{"formula": "Nb2Mo4RuPt", "sg": "Pmmm", "xc": "PBEsol", "remark": "without LO-TO splitting", "maximum zone-center phonon frequency (no LO-TO splitting) [1/cm]": 332}
{"formula": "trigonal AsB4N2P", "sg": "P3m1", "case": "+0.75% shear deformation between [11-20] and [0001]", "xc": "r²SCAN", "remark": "without LO-TO splitting", "maximum zone-center phonon frequency (no LO-TO splitting) [1/cm]": 1003}
{"formula": "rhombohedral PtSr2Zn3", "sg": "R-3m", "xc": "PBEsol", "remark": "without LO-TO splitting", "maximum zone-center phonon frequency (no LO-TO splitting) [1/cm]": 157}
{"formula": "PbMnBr2I2", "sg": "C2/m", "case": "on the lattice of PbCdBr2I2", "xc": "r2SCAN+D3(BJ)", "remark": "without LO-TO splitting", "maximum zone-center phonon frequency (no LO-TO splitting) [1/cm]": 159}
{"formula": "rhombohedral Cl3H4NSn", "sg": "R3", "case": "4.5 GPa", "xc": "rVV10", "remark": "without LO-TO splitting", "maximum zone-center phonon frequency (no LO-TO splitting) [1/cm]": 3299}
{"formula": "monoclinic P3S2TeY6", "sg": "C2/m", "case": "+2.25% shear deformation between [100] and [010]", "xc": "r²SCAN", "remark": "without LO-TO splitting", "maximum zone-center phonon frequency (no LO-TO splitting) [1/cm]": 347}
{"formula": "Zn5SSe3Te", "sg": "Imm2", "xc": "PET-OMat-S (machine-learned potential)", "remark": "without LO-TO splitting", "maximum zone-center phonon frequency (no LO-TO splitting) [1/cm]": 278}
{"formula": "monoclinic I6MgPb2", "sg": "C2/m", "case": "uniaxially strained by -1.5% along [010]", "xc": "PET-MAD-S 1.6+D3(BJ) (machine-learned potential)", "remark": "without LO-TO splitting", "maximum zone-center phonon frequency (no LO-TO splitting) [1/cm]": 208}
{"formula": "ZrPd", "sg": "P4/nmm", "case": "on the lattice of TaPd", "xc": "HSE06", "remark": "without LO-TO splitting", "maximum zone-center phonon frequency (no LO-TO splitting) [1/cm]": 258}
{"formula": "Ta2CN", "sg": "P3m1", "case": "-3% biaxial strain in the (0001) plane, other dimensions held", "xc": "PBEsol", "remark": "without LO-TO splitting", "maximum zone-center phonon frequency (no LO-TO splitting) [1/cm]": 765}
{"formula": "Ga2Al2P3Sb", "sg": "C2", "case": "at 6 GPa", "xc": "PET-OMat-S (machine-learned potential)", "remark": "without LO-TO splitting", "maximum zone-center phonon frequency (no LO-TO splitting) [1/cm]": 466}
{"formula": "tetragonal AsInO8SbY", "sg": "I-4m2", "xc": "r²SCAN", "remark": "without LO-TO splitting", "maximum zone-center phonon frequency (no LO-TO splitting) [1/cm]": 892}